Relaxed structures from a DFT study of these cases:
- an O vacancy with added Cl near the interface of HfSiO4 on Si(001)
- an O vacancy near the interface of HfSiO4 on Si(001)

They can include metastable forms and reference structures, such as a clean host or a free molecule. Learned potentials proposed many of the starting structures, and made any amorphous part.

A periodic cell (ClH4Hf19O87Si123, charge -3), relaxed in r2SCAN:
234
Lattice="10.8885 0 0 0 10.8885 0 -1.2979 0.0441 32.6726" pbc="T T T"
O 1.174 3.937 0.035
O 9.202 1.43 0.095
Si 4.739 5.809 0.439
Si 0.224 5.219 0.477
Si 5.613 10.245 0.481
Si 8.073 2.498 0.64
Si 7.393 8.642 0.645
Si 10.308 0.363 0.683
Si 2.513 7.928 0.743
Si 2.241 2.891 0.758
Si 9.302 4.173 1.743
Si 6.458 1.234 1.782
Si 6.394 6.861 1.794
Si 3.808 4.162 1.901
Si 3.828 9.508 1.863
Si 9.17 9.564 1.877
Si 1.008 1.406 2.044
Si 1.078 6.718 2.073
Si 5.149 2.682 3.141
Si 7.864 5.491 3.08
Si 10.522 8.16 3.219
Si 2.442 10.88 3.22
Si 7.841 0.017 3.286
Si 10.549 2.829 3.299
Si 5.099 8.138 3.293
Si 2.483 5.426 3.392
Si 6.542 4.072 4.497
Si 3.787 1.365 4.589
Si 9.211 1.399 4.629
Si 9.176 6.796 4.586
Si 1.059 9.507 4.572
Si 6.488 9.515 4.64
Si 1.062 4.083 4.7
Si 3.808 6.807 4.72
Si 10.599 0.008 5.937
Si 5.126 0.01 5.975
Si 2.428 2.683 6.001
Si 7.859 2.749 5.965
Si 5.2 5.405 5.961
Si 10.557 5.471 5.98
Si 7.856 8.146 5.988
Si 2.406 8.177 6.002
Si 6.511 1.363 7.317
Si 3.815 4.06 7.321
Si 9.234 4.081 7.347
Si 1.053 6.795 7.339
Si 9.251 9.515 7.305
Si 1.071 1.32 7.357
Si 6.525 6.766 7.366
Si 3.786 9.527 7.358
Si -0.293 2.7 8.704
Si 5.167 2.708 8.692
Si 2.452 5.434 8.668
Si 7.893 5.421 8.738
Si -0.299 8.149 8.685
Si 5.147 8.139 8.711
Si 2.432 10.866 8.739
Si 7.882 10.874 8.663
Si 1.109 4.068 10.046
Si 3.834 1.347 10.062
Si 9.22 1.327 10.062
Si 6.519 4.048 10.093
Si 3.791 6.767 10.086
Si 9.256 6.798 10.083
Si 1.074 9.452 10.07
Si 6.548 9.5 10.063
Si 2.496 2.735 11.389
Si 7.85 2.661 11.446
Si -0.249 5.439 11.398
Si 5.173 5.434 11.445
Si 7.885 8.14 11.447
Si -0.317 10.808 11.364
Si 5.189 10.87 11.41
Si 2.426 8.115 11.457
Si 1.128 1.271 12.585
Si 9.252 4.073 12.697
Si 3.838 9.497 12.748
Si 3.845 4.069 12.832
Si 6.516 6.797 12.833
Si 9.248 9.488 12.82
Si 6.501 1.295 12.87
Si 1.074 6.751 12.857
Si -0.239 2.609 13.825
Si 2.449 10.874 13.995
Si 7.913 5.384 14.093
Si 5.162 2.689 14.238
Si 2.493 5.419 14.201
Si -0.29 8.133 14.198
Si 5.17 8.201 14.163
Si 7.856 10.784 14.22
Si 9.341 1.367 15.282
Si 1.12 3.812 15.257
Si 1.187 9.533 15.436
Si 3.678 1.306 15.494
Si 9.128 6.835 15.535
Si 6.62 4.022 15.556
Si 3.869 6.832 15.58
Si 6.528 9.428 15.706
Si -0.538 5.041 16.247
Si -0.098 0.162 16.615
Si 8.332 2.878 16.712
Si 5.641 5.813 16.698
Si 2.048 2.356 16.823
Si 2.782 8.521 16.812
Si 4.931 10.764 16.805
Si 7.287 7.507 16.863
O 9.387 4.089 17.164
O 0.923 1.236 17.449
O 3.882 9.631 17.604
H 10.006 10.304 17.634
Cl 1.047 5.655 17.706
O 5.367 0.834 18.097
O 8.162 2.036 18.086
H 5.252 5.422 18.078
O 2.426 2.961 18.299
O 2.103 8.232 18.324
O 7.579 7.569 18.506
Hf 0.602 7.336 19.429
O 3.154 0.675 19.626
Si 4.784 1.048 19.573
O -0.333 0.539 19.836
Hf 1.497 2.102 19.85
O 9.882 8.657 19.791
Hf 3.212 9.456 19.814
Hf 8.822 1.816 19.914
O 9.847 5.981 19.917
O -0.116 3.321 20.063
O 5.07 2.505 20.199
O 4.159 7.794 20.211
O 7.523 0.462 20.313
O 4.227 5.104 20.26
Hf 8.213 7.354 20.321
O 1.246 9.302 20.317
O 8.333 3.748 20.388
O 1.892 6.45 20.542
Si -0.256 9.943 20.51
O 5.209 10.599 20.468
Si 9.743 4.471 20.63
Si 3.503 6.437 20.837
O 2.655 3.174 21.03
Si 4.185 3.649 20.98
O 7.586 9.047 21.249
Si 6.625 10.433 21.427
O 7.018 6.294 21.642
O 1.366 0.987 21.868
O 3.165 9.81 22.047
O 9.331 1.754 22.105
O -0.651 9.981 22.072
O 9.996 4.811 22.207
O 9.294 7.413 22.323
O 3.693 6.559 22.417
O 4.872 3.917 22.469
O 5.749 9.314 22.61
Si 2.653 0.347 22.688
O 6.918 0.627 22.654
O 3.82 1.409 22.908
Si 8.015 1.74 23.112
Si 9.663 6.076 23.172
Hf 7.356 8.068 23.173
Hf -0.184 0.479 23.304
Hf 6.512 5.118 23.304
Hf 4.136 8.275 23.309
O 7.3 3.169 23.352
O 5.771 7.047 23.92
O 8.257 5.905 24.005
O 2.08 8.041 23.999
O 1.851 0.069 24.091
O 0.043 6.222 24.144
Hf 4.582 2.728 24.182
O 8.897 1.07 24.35
O 7.867 9.193 24.645
Si 1.332 6.868 24.855
O -0.237 10.093 24.939
O 5.67 1.336 25.006
O 3.984 9.258 25.147
O 5.609 4.439 25.159
O 2.418 5.711 25.212
O 3.006 3.166 25.3
Hf 1.745 9.483 25.708
Hf 8.868 10.382 25.793
Si 2.518 4.429 26.199
O 0.931 7.736 26.162
Si 5.901 1.132 26.572
Si 4.518 9.299 26.686
O 7.44 0.728 26.917
O 1.063 4.298 26.931
O -1.056 1.214 26.953
O 5.644 8.192 27.047
O 5.061 10.759 27.075
Hf 5.698 4.46 27.219
O 1.203 10.681 27.191
O 5.592 2.53 27.281
O 3.582 4.651 27.428
O 8.988 9.214 27.391
O 3.137 9.13 27.489
O 7.622 4.729 27.738
Si 0.207 0.807 27.825
O 1.129 2.045 28.401
O 5.186 6.18 28.64
Si 5.802 7.685 28.609
Hf 8.408 1.118 28.688
Hf 0.594 4.126 28.787
O 9.56 3.212 28.892
Si 8.496 8.908 28.896
Si 8.642 4.609 28.995
O 7.391 7.704 28.964
O 3.54 0.881 29.059
O -0.927 5.614 29.062
O -0.587 0.314 29.177
O 5.247 3.842 29.527
O 7.847 10.278 29.457
Si 2.309 1.722 29.585
O 1.617 5.737 29.628
O 4.913 8.617 29.559
Hf 3.67 5.078 29.72
Hf 3.35 9.822 29.714
O 7.145 2.093 29.753
O -1.07 8.516 29.811
O 2.407 3.336 29.893
O 1.636 8.801 29.956
O 7.712 4.558 30.33
Si 6.529 3.411 30.432
Hf 0.201 7.036 30.477
O 1.579 0.682 30.596
Hf 0.181 10.116 30.766
O 3.946 5.415 31.589
O 3.846 10.286 31.577
O -0.966 6.106 31.733
H 6.515 8.288 31.941
O 6.083 3.188 31.952
O -1.08 10.844 32.013
O 0.343 8.473 32.081
H 1.65 2.24 32.332
O 2.176 6.848 32.617

A periodic cell (ClH4Hf19O87Si123, charge -1), relaxed in r2SCAN:
234
Lattice="10.8885 0 0 0 10.8885 0 -1.2979 0.0441 32.6726" pbc="T T T"
O 9.24 1.413 0.137
O 1.204 3.923 0.068
O 3.578 6.8 0.065
Si 4.816 5.763 0.448
Si 0.252 5.21 0.467
Si 5.627 10.234 0.467
Si 8.104 2.489 0.637
Si 7.425 8.63 0.64
Si 10.345 0.332 0.695
Si 2.546 7.914 0.734
Si 2.275 2.869 0.761
Si 9.327 4.165 1.744
Si 6.482 1.226 1.778
Si 6.444 6.852 1.81
Si 3.842 4.132 1.914
Si 3.841 9.51 1.869
Si 9.189 9.55 1.891
Si 1.038 1.39 2.054
Si 1.102 6.712 2.071
Si 7.883 5.464 3.106
Si 5.186 2.664 3.166
Si 10.552 8.151 3.239
Si 2.46 10.861 3.246
Si 10.575 2.82 3.302
Si 5.118 8.126 3.3
Si 7.854 10.892 3.292
Si 2.502 5.407 3.398
Si 6.56 4.058 4.519
Si 3.804 1.357 4.595
Si 9.223 1.396 4.621
Si 9.189 6.79 4.585
Si 1.077 9.496 4.591
Si 6.499 9.505 4.637
Si 1.079 4.071 4.698
Si 3.819 6.798 4.72
Si 10.608 10.888 5.938
Si 2.439 2.677 5.999
Si 7.873 2.735 5.974
Si 5.213 5.396 5.964
Si 10.573 5.452 5.974
Si 7.859 8.137 5.984
Si 2.418 8.163 6.008
Si 5.142 10.881 5.977
Si 6.516 1.356 7.324
Si 3.819 4.055 7.322
Si 1.051 6.791 7.34
Si 9.247 9.516 7.304
Si 1.072 1.32 7.359
Si 9.238 4.077 7.353
Si 6.528 6.764 7.37
Si 3.789 9.524 7.363
Si -0.29 2.699 8.7
Si 5.166 2.706 8.685
Si 2.443 5.424 8.661
Si 7.889 5.416 8.735
Si -0.303 8.149 8.675
Si 5.15 8.138 8.709
Si 2.428 10.862 8.731
Si 7.877 10.865 8.662
Si 9.212 1.33 10.047
Si 3.824 1.352 10.049
Si 1.101 4.067 10.039
Si 6.508 4.047 10.08
Si 3.78 6.769 10.068
Si 9.248 6.803 10.07
Si 1.064 9.457 10.055
Si 6.54 9.5 10.058
Si 2.489 2.73 11.382
Si 7.84 2.659 11.427
Si -0.259 5.438 11.378
Si 5.158 5.431 11.424
Si 2.417 8.113 11.437
Si 7.878 8.134 11.438
Si -0.323 10.812 11.351
Si 5.177 10.872 11.393
Si 1.113 1.276 12.581
Si 9.236 4.075 12.672
Si 3.824 9.501 12.728
Si 3.831 4.074 12.817
Si 1.063 6.752 12.833
Si 6.495 6.796 12.813
Si 9.232 9.495 12.806
Si 6.483 1.304 12.851
Si -0.264 2.616 13.809
Si 2.439 10.878 13.977
Si 7.885 5.375 14.06
Si 5.146 8.2 14.138
Si 5.145 2.698 14.214
Si 2.475 5.427 14.179
Si -0.303 8.135 14.163
Si 7.833 10.791 14.191
Si 1.087 3.835 15.236
Si 9.308 1.372 15.259
Si 1.162 9.538 15.405
Si 3.663 1.324 15.475
Si 6.595 4.028 15.54
Si 9.102 6.837 15.482
Si 3.844 6.838 15.567
Si 6.504 9.436 15.674
Si -0.569 5.053 16.242
Si -0.129 0.16 16.588
Si 8.305 2.877 16.71
Si 5.625 5.824 16.686
Si 2.018 2.367 16.814
Si 2.748 8.523 16.817
Si 4.908 10.768 16.794
Si 7.285 7.515 16.857
O 9.352 4.101 17.145
O 0.897 1.234 17.393
O 3.852 9.637 17.563
H 9.983 10.305 17.615
Cl 1.013 5.696 17.68
O 5.356 0.827 18.08
O 8.155 2.032 18.078
H 5.252 5.447 18.073
O 2.387 2.965 18.288
O 2.063 8.251 18.318
O 7.59 7.573 18.487
Hf 0.603 7.337 19.461
O 3.149 0.681 19.606
Si 4.782 1.05 19.563
O -0.332 0.542 19.826
O 9.881 8.663 19.785
Hf 3.201 9.471 19.847
Hf 8.817 1.816 19.915
Hf 1.496 2.119 19.878
O 9.846 5.986 19.911
O -0.116 3.33 20.061
O 5.069 2.51 20.179
O 4.238 5.108 20.24
O 4.156 7.798 20.154
O 7.512 0.468 20.305
Hf 8.205 7.359 20.322
O 1.238 9.295 20.341
O 8.33 3.752 20.376
O 1.905 6.448 20.541
Si -0.264 9.95 20.512
O 5.201 10.603 20.461
Si 9.738 4.476 20.629
Si 3.524 6.447 20.816
O 2.665 3.189 21.03
Si 4.199 3.659 20.971
O 7.581 9.052 21.242
Si 6.619 10.438 21.427
O 7.016 6.302 21.633
O 1.371 0.991 21.86
O 3.167 9.811 22.037
O 9.328 1.76 22.095
O -0.663 9.993 22.071
O 9.993 4.816 22.203
O 9.299 7.418 22.305
O 3.725 6.583 22.39
O 4.882 3.923 22.458
O 5.748 9.32 22.607
Si 2.657 0.35 22.684
O 6.917 0.634 22.65
O 3.827 1.409 22.894
Si 8.015 1.746 23.108
Si 9.668 6.085 23.166
Hf 7.363 8.074 23.172
Hf -0.183 0.487 23.304
Hf 6.517 5.122 23.301
Hf 4.151 8.276 23.327
O 7.302 3.176 23.351
O 5.778 7.055 23.926
O 8.259 5.924 23.995
O 2.092 8.04 23.996
O 1.854 0.071 24.083
O 0.047 6.233 24.136
Hf 4.588 2.727 24.17
O 8.902 1.077 24.345
O 7.869 9.202 24.64
Si 1.34 6.868 24.852
O -0.23 10.1 24.939
O 5.669 1.339 25.007
O 5.612 4.445 25.15
O 2.423 5.708 25.209
O 3.977 9.266 25.163
O 3.02 3.164 25.298
Hf 1.744 9.487 25.702
Hf 8.87 10.389 25.788
Si 2.526 4.425 26.194
O 0.944 7.737 26.161
Si 5.905 1.138 26.572
Si 4.526 9.306 26.696
O 7.446 0.736 26.912
O 1.071 4.29 26.927
O -1.049 1.213 26.957
O 5.648 8.192 27.054
O 5.07 10.764 27.084
Hf 5.706 4.463 27.199
O 1.209 10.667 27.203
O 5.604 2.536 27.286
O 3.586 4.646 27.433
O 8.986 9.223 27.389
O 3.155 9.134 27.517
O 7.627 4.731 27.73
Si 0.213 0.8 27.826
O 1.136 2.036 28.405
O 5.194 6.168 28.638
Si 5.805 7.676 28.611
Hf 8.411 1.117 28.681
Hf 0.602 4.115 28.778
O 9.569 3.22 28.889
Si 8.485 8.914 28.889
Si 8.645 4.612 28.985
O 7.394 7.701 28.967
O 3.547 0.868 29.072
O -0.925 5.623 29.052
O -0.583 0.312 29.184
O 5.25 3.83 29.546
O 7.843 10.283 29.46
Si 2.316 1.715 29.588
O 1.618 5.734 29.636
O 4.917 8.594 29.577
Hf 3.683 5.065 29.708
Hf 3.354 9.8 29.687
O 7.164 2.092 29.768
O -1.079 8.518 29.808
O 2.412 3.33 29.895
O 1.626 8.79 29.932
O 7.72 4.564 30.326
Si 6.544 3.413 30.433
Hf 0.176 7.023 30.417
O 1.581 0.679 30.607
Hf 0.199 10.107 30.749
O 3.974 5.392 31.592
O 3.85 10.261 31.579
O -0.941 6.084 31.725
H 6.543 8.27 31.939
O 6.118 3.186 31.964
O -1.051 10.788 32.041
O 0.402 8.424 32.062
H 1.682 2.214 32.339

A periodic cell (ClH4Hf19O87Si123, net moment 1 μB), relaxed in r2SCAN:
234
Lattice="10.8885 0 0 0 10.8885 0 -1.2979 0.0441 32.6726" pbc="T T T"
O 9.234 1.411 0.127
O 1.199 3.921 0.055
O 3.579 6.8 0.063
Si 0.249 5.21 0.45
Si 4.817 5.762 0.436
Si 5.625 10.233 0.455
Si 8.098 2.488 0.623
Si 7.424 8.628 0.622
Si 10.34 0.332 0.681
Si 2.272 2.866 0.742
Si 2.544 7.914 0.722
Si 9.324 4.162 1.727
Si 6.48 1.224 1.764
Si 6.445 6.851 1.795
Si 3.84 4.129 1.896
Si 3.839 9.509 1.855
Si 9.186 9.546 1.873
Si 1.035 1.39 2.038
Si 1.1 6.709 2.056
Si 5.182 2.661 3.15
Si 7.881 5.461 3.088
Si 10.549 8.147 3.22
Si 2.457 10.859 3.229
Si 10.572 2.818 3.285
Si 5.117 8.124 3.283
Si 7.852 10.888 3.275
Si 2.499 5.403 3.38
Si 6.558 4.054 4.5
Si 3.801 1.354 4.576
Si 9.221 1.392 4.601
Si 9.187 6.785 4.566
Si 1.075 9.492 4.571
Si 6.497 9.502 4.619
Si 1.076 4.068 4.679
Si 3.817 6.794 4.698
Si 5.21 5.391 5.945
Si 10.605 10.883 5.919
Si 2.435 2.674 5.982
Si 7.87 2.73 5.954
Si 10.571 5.447 5.958
Si 7.856 8.132 5.966
Si 2.416 8.159 5.989
Si 5.139 10.876 5.959
Si 1.069 1.314 7.338
Si 6.513 1.35 7.304
Si 3.816 4.051 7.302
Si 9.235 4.071 7.334
Si 1.051 6.786 7.321
Si 6.526 6.758 7.35
Si 3.786 9.518 7.344
Si 9.245 9.51 7.284
Si 2.441 5.418 8.647
Si 7.874 10.857 8.645
Si -0.294 2.692 8.685
Si 5.162 2.699 8.668
Si 7.885 5.409 8.719
Si -0.304 8.143 8.66
Si 5.147 8.132 8.693
Si 2.424 10.856 8.715
Si 3.82 1.346 10.033
Si 9.21 1.32 10.03
Si 1.099 4.059 10.021
Si 1.061 9.454 10.041
Si 6.538 9.495 10.041
Si 6.503 4.041 10.063
Si 3.777 6.763 10.052
Si 9.245 6.796 10.052
Si -0.327 10.806 11.347
Si 7.834 2.648 11.413
Si 2.484 2.723 11.375
Si -0.261 5.43 11.367
Si 5.153 5.421 11.416
Si 2.415 8.108 11.426
Si 7.876 8.126 11.427
Si 5.173 10.865 11.383
Si 1.108 1.271 12.579
Si 9.232 4.062 12.655
Si 3.823 9.492 12.719
Si 6.478 1.296 12.84
Si 3.826 4.067 12.812
Si 1.064 6.744 12.819
Si 6.496 6.782 12.8
Si 9.227 9.488 12.798
Si -0.272 2.611 13.818
Si 2.438 10.868 13.982
Si 7.879 5.356 14.061
Si 5.144 8.187 14.143
Si 5.141 2.69 14.214
Si 2.471 5.423 14.183
Si -0.303 8.123 14.158
Si 7.827 10.784 14.188
Si 1.072 3.844 15.244
Si 9.298 1.361 15.261
Si 1.157 9.522 15.403
Si 3.663 1.318 15.479
Si 6.584 4.02 15.548
Si 9.103 6.822 15.476
Si 3.837 6.828 15.577
Si 6.5 9.434 15.675
Si -0.569 5.056 16.286
Si -0.14 0.141 16.588
Si 8.297 2.864 16.727
Si 5.622 5.817 16.703
Si 2.007 2.361 16.826
Si 2.738 8.517 16.841
Si 4.901 10.76 16.81
Si 7.291 7.509 16.872
O 9.341 4.094 17.158
O 0.889 1.218 17.366
O 3.847 9.627 17.561
H 9.977 10.29 17.62
Cl 1.012 5.688 17.705
O 5.352 0.82 18.087
O 8.155 2.011 18.084
H 5.258 5.445 18.093
O 2.367 2.953 18.298
O 2.04 8.254 18.329
O 7.597 7.567 18.492
Hf 0.603 7.337 19.496
O 3.147 0.68 19.609
Si 4.781 1.047 19.574
O -0.328 0.538 19.831
O 9.881 8.664 19.793
Hf 8.817 1.807 19.933
Hf 1.498 2.124 19.92
O 9.848 5.985 19.917
Hf 3.2 9.477 19.9
O -0.112 3.332 20.073
O 4.155 7.795 20.142
O 5.069 2.509 20.179
O 4.246 5.106 20.241
O 7.504 0.464 20.311
Hf 8.202 7.357 20.343
O 8.33 3.748 20.367
O 1.233 9.286 20.369
Si -0.269 9.95 20.527
O 5.197 10.6 20.472
Si 9.734 4.473 20.637
O 1.913 6.445 20.557
Si 3.537 6.445 20.821
O 2.673 3.199 21.047
Si 4.21 3.661 20.982
O 7.582 9.053 21.252
Si 6.617 10.437 21.443
O 7.016 6.301 21.638
O 1.376 0.99 21.867
O 3.169 9.813 22.048
O 9.327 1.76 22.094
O -0.67 9.998 22.083
O 9.983 4.813 22.21
O 9.305 7.416 22.301
O 3.746 6.585 22.392
O 4.893 3.923 22.465
O 5.748 9.321 22.616
Si 2.661 0.354 22.7
O 6.918 0.64 22.658
O 3.832 1.412 22.893
Si 8.02 1.75 23.115
Si 9.671 6.087 23.172
Hf 7.37 8.074 23.189
Hf -0.182 0.486 23.322
Hf 6.522 5.118 23.319
O 7.319 3.186 23.355
Hf 4.164 8.27 23.351
O 5.784 7.059 23.944
O 8.261 5.942 24.002
O 2.102 8.039 24
O 1.856 0.076 24.094
O 0.053 6.237 24.134
Hf 4.58 2.73 24.183
O 8.91 1.083 24.348
O 7.868 9.216 24.641
Si 1.347 6.868 24.853
O -0.23 10.1 24.945
O 5.665 1.341 25.008
O 5.609 4.444 25.149
O 2.428 5.706 25.206
O 3.98 9.276 25.169
O 3.011 3.16 25.303
Hf 1.747 9.485 25.715
Hf 8.87 10.394 25.799
Si 2.52 4.426 26.196
O 0.949 7.734 26.163
Si 5.904 1.143 26.574
Si 4.53 9.312 26.701
O 7.447 0.743 26.912
O 1.063 4.297 26.924
O -1.049 1.215 26.954
O 5.65 8.197 27.056
O 5.074 10.769 27.09
Hf 5.703 4.468 27.206
O 1.202 10.659 27.215
O 5.599 2.542 27.283
O 3.58 4.648 27.434
O 8.979 9.222 27.39
O 3.155 9.137 27.516
O 7.623 4.737 27.73
Si 0.21 0.804 27.828
O 1.137 2.04 28.398
O 5.188 6.174 28.636
Si 5.802 7.68 28.614
Hf 8.408 1.125 28.683
Hf 0.598 4.117 28.774
O 9.565 3.225 28.888
Si 8.478 8.919 28.891
Si 8.642 4.618 28.984
O -0.928 5.628 29.049
O 7.39 7.704 28.975
O 3.55 0.873 29.065
O -0.588 0.323 29.186
O 5.248 3.837 29.536
O 7.839 10.29 29.459
Si 2.318 1.719 29.579
O 1.615 5.736 29.631
O 4.911 8.599 29.577
Hf 3.676 5.07 29.699
Hf 3.349 9.806 29.678
O 7.159 2.097 29.768
O -1.082 8.525 29.805
O 2.409 3.333 29.893
O 1.622 8.789 29.925
O 7.717 4.57 30.326
Si 6.539 3.42 30.426
Hf 0.171 7.026 30.403
O 1.585 0.677 30.596
Hf 0.199 10.109 30.738
O 3.976 5.392 31.585
O 3.845 10.265 31.572
O -0.946 6.088 31.715
H 6.541 8.268 31.922
O 6.108 3.191 31.957
O -1.05 10.787 32.034
O 0.399 8.425 32.055
H 1.679 2.208 32.324

A periodic cell (ClH4Hf19O87Si123, charge +1), relaxed in r2SCAN:
234
Lattice="10.8885 0 0 0 10.8885 0 -1.2979 0.0441 32.6726" pbc="T T T"
O 1.166 3.889 0.036
O 9.198 1.374 0.114
O 3.548 6.767 0.058
Si 0.232 5.188 0.433
Si 4.791 5.737 0.442
Si 5.612 10.21 0.472
Si 8.074 2.462 0.612
Si 7.394 8.588 0.615
Si 10.311 0.302 0.669
Si 2.235 2.832 0.725
Si 2.526 7.89 0.726
Si 9.303 4.132 1.711
Si 6.459 1.195 1.761
Si 6.417 6.817 1.796
Si 3.808 4.087 1.878
Si 3.82 9.476 1.859
Si 9.16 9.506 1.855
Si 1.003 1.356 2.027
Si 1.076 6.675 2.047
Si 5.144 2.617 3.135
Si 7.848 5.414 3.073
Si 10.513 8.102 3.204
Si 2.419 10.817 3.215
Si 10.537 2.779 3.27
Si 5.087 8.081 3.279
Si 7.823 10.843 3.26
Si 2.466 5.354 3.362
Si 6.523 4.004 4.478
Si 9.152 6.736 4.548
Si 3.764 1.305 4.56
Si 9.189 1.345 4.58
Si 1.038 9.443 4.55
Si 6.466 9.457 4.605
Si 1.042 4.021 4.661
Si 3.785 6.741 4.678
Si 7.829 2.673 5.93
Si 5.172 5.334 5.921
Si 10.531 5.393 5.937
Si 7.816 8.076 5.945
Si 5.096 10.82 5.94
Si 10.565 10.829 5.895
Si 2.393 2.619 5.96
Si 2.376 8.099 5.96
Si 1.026 1.254 7.312
Si 6.473 1.289 7.278
Si 3.777 3.991 7.272
Si 9.195 4.009 7.307
Si 1.014 6.728 7.294
Si 6.486 6.696 7.323
Si 3.74 9.451 7.318
Si 9.204 9.453 7.257
Si 5.113 2.63 8.636
Si 2.399 5.352 8.616
Si 10.542 8.082 8.628
Si 7.827 10.79 8.619
Si -0.342 2.623 8.66
Si 7.841 5.34 8.69
Si 5.101 8.061 8.665
Si 2.367 10.781 8.685
Si 9.161 1.247 10.006
Si 3.769 1.262 9.987
Si 1.059 3.986 9.985
Si 6.455 3.965 10.027
Si 3.728 6.694 10.025
Si 9.208 6.727 10.009
Si 0.997 9.391 10.024
Si 6.489 9.421 10.008
Si 2.43 2.621 11.334
Si -0.298 5.361 11.328
Si -0.401 10.73 11.35
Si 5.111 10.782 11.348
Si 7.773 2.565 11.387
Si 5.101 5.333 11.382
Si 2.358 8.038 11.397
Si 7.84 8.052 11.387
Si 1.054 1.185 12.57
Si 9.193 3.981 12.598
Si 6.469 6.69 12.741
Si 3.763 9.415 12.696
Si 6.416 1.194 12.809
Si 3.784 3.946 12.757
Si 1.019 6.668 12.788
Si 9.143 9.407 12.808
Si -0.346 2.528 13.81
Si 7.847 5.267 14.028
Si 2.377 10.774 14.002
Si 2.426 5.295 14.111
Si 5.097 8.08 14.092
Si 5.095 2.584 14.197
Si -0.356 8.043 14.152
Si 7.696 10.677 14.223
Si 9.201 1.267 15.232
Si 0.982 3.81 15.212
Si 3.924 6.564 15.44
Si 1.069 9.442 15.419
Si 3.587 1.257 15.485
Si 6.598 3.876 15.498
Si 9.033 6.758 15.457
Si 6.309 9.334 15.739
Si -0.614 5.029 16.318
Si -0.236 0.079 16.546
Si 8.287 2.778 16.734
Si 5.661 5.63 16.666
O 3.23 7.366 16.695
Si 1.911 2.324 16.805
Si 7.23 7.425 16.913
Si 4.671 10.685 16.94
O 0.813 1.161 17.247
O 9.315 4.024 17.154
Si 2.288 8.56 17.263
H 9.902 10.274 17.627
Cl 0.954 5.662 17.706
O 3.497 9.742 17.816
H 5.158 5.268 18.013
O 5.275 0.802 18.117
O 8.135 1.983 18.119
O 2.263 2.916 18.276
O 7.589 7.548 18.514
Hf 0.632 7.464 19.382
Si 4.826 1.184 19.62
O -0.258 0.651 19.84
O 3.2 0.855 19.757
O 9.924 8.772 19.772
O 9.873 6.082 19.909
Hf 8.865 1.886 19.959
Hf 1.553 2.266 20.036
O 4.252 7.951 20.017
O -0.073 3.443 20.116
Hf 3.341 9.676 20.119
O 5.156 2.657 20.165
O 4.386 5.248 20.223
O 1.327 9.384 20.178
O 2.043 6.61 20.317
O 7.551 0.55 20.361
O 8.366 3.825 20.365
Hf 8.248 7.438 20.366
Si -0.183 10.044 20.483
Si 9.755 4.579 20.644
O 5.244 10.748 20.555
Si 3.64 6.605 20.707
Si 4.315 3.818 20.991
O 2.764 3.395 21.052
O 7.629 9.139 21.287
Si 6.679 10.525 21.497
O 7.083 6.378 21.66
O 1.432 1.135 21.946
O 9.378 1.806 22.113
O -0.489 10.049 22.057
O 9.99 4.915 22.218
O 3.176 9.935 22.156
O 3.734 6.781 22.283
O 9.35 7.52 22.319
O 4.975 4.045 22.484
O 5.77 9.383 22.631
O 6.974 0.704 22.719
Si 2.704 0.503 22.8
O 3.896 1.537 22.902
Si 8.088 1.81 23.153
Si 9.721 6.191 23.186
Hf 7.41 8.137 23.207
Hf -0.131 0.533 23.357
O 7.398 3.252 23.39
Hf 6.61 5.172 23.362
Hf 4.222 8.322 23.421
O 8.318 6.06 24.034
O 5.807 7.1 23.95
O 2.163 8.104 24.049
O 0.117 6.311 24.128
O 1.897 0.209 24.181
Hf 4.644 2.831 24.224
O 8.98 1.141 24.377
O 7.89 9.295 24.644
Si 1.394 6.929 24.885
O -0.187 10.127 24.949
O 5.678 1.393 25.022
O 5.672 4.516 25.168
O 2.469 5.76 25.226
O 4.022 9.368 25.204
O 3.054 3.223 25.314
Hf 1.794 9.534 25.764
Hf 8.918 10.435 25.825
Si 2.546 4.476 26.216
O 0.984 7.783 26.196
Si 5.936 1.193 26.587
Si 4.571 9.375 26.737
O 7.481 0.793 26.908
O 1.085 4.334 26.929
O -1.019 1.24 26.972
O 5.677 8.243 27.075
O 5.116 10.826 27.131
Hf 5.733 4.524 27.25
O 5.629 2.598 27.282
O 1.2 10.659 27.275
O 8.998 9.244 27.396
O 3.601 4.691 27.453
O 3.184 9.188 27.531
O 7.648 4.777 27.759
Si 0.226 0.832 27.865
O 1.164 2.068 28.405
Si 5.82 7.723 28.635
Hf 8.421 1.155 28.699
O 5.2 6.219 28.656
Hf 0.616 4.141 28.781
O 9.583 3.247 28.906
Si 8.496 8.943 28.899
Si 8.663 4.64 29.014
O 7.408 7.73 28.991
O 3.583 0.907 29.083
O -0.908 5.65 29.061
O -0.582 0.366 29.219
O 5.272 3.881 29.527
O 7.851 10.315 29.456
Si 2.344 1.745 29.59
O 1.631 5.759 29.635
O 4.929 8.649 29.589
Hf 3.683 5.1 29.71
Hf 3.352 9.84 29.701
O 7.159 2.121 29.767
O -1.063 8.548 29.807
O 2.426 3.358 29.907
O 1.635 8.797 29.941
Si 6.545 3.44 30.434
O 7.734 4.581 30.354
Hf 0.183 7.04 30.413
O 1.61 0.677 30.582
Hf 0.212 10.117 30.746
O 3.981 5.388 31.597
O 3.834 10.272 31.593
O -0.941 6.084 31.712
H 6.501 8.225 31.913
O 6.089 3.184 31.953
O -1.06 10.777 32.029
O 0.392 8.428 32.064
H 1.638 2.168 32.308
